monoclinic LiB5O7(OH)2 in P21/c | DFT-r2SCAN | bulk modulus divided by modulus of rigidity 1.82 | longitudinal speed of sound 5.06 km s⁻¹ | shear wave velocity 2.85 km s⁻¹ | vm 3.17 km s⁻¹ | Debye temperature (ΘD) 439 K | minimum lattice contribution to the thermal conductivity 1.3 W m-1 K-1
tetragonal Ba2Pd3AgSb4 in P-4m2 | r2SCAN+rVV10 | DOS at EF with SOC 0.43 per eV per atom
orthorhombic CuAu4Al in Cmmm | DFT-r2SCAN | formation energy -0.13 eV atom⁻¹
rhombohedral Sr3PdPt8 in R-3m | DFT-r2SCAN | absorptive part of the interband relative permittivity at 3 eV 10 | absorptive part of the interband relative permittivity at 5 eV 5.4
cubic La11Ru12C18 in I-43m | DFT-r2SCAN | second-order elastic constant C11 228 GPa | second-order elastic constant C12 106 GPa | second-order elastic constant C44 64.0 GPa
triclinic C17H19IrOS in P-1 | r2SCAN+rVV10 | hull distance 151 meV per atom | cohesion energy 4.94 eV atom⁻¹ | calculated density 2.12 g cm⁻³ | ΔEf with SOC -0.092 eV atom⁻¹
tetragonal Hf4GaGe7 in I-4m2 | DFT-r2SCAN | absorptive part of the interband relative permittivity at 0.5 eV 45 | absorptive part of the interband relative permittivity at 0.75 eV 42 | absorptive part of the interband relative permittivity at 1 eV 39 | absorptive part of the interband relative permittivity at 1.25 eV 36 | absorptive part of the interband relative permittivity at 1.5 eV 33 | absorptive part of the interband relative permittivity at 2 eV 28
orthorhombic Rb2Pt3NpS6 in Fmmm | r2SCAN+rVV10 | net spin moment 0.00 Bohr magnetons per atom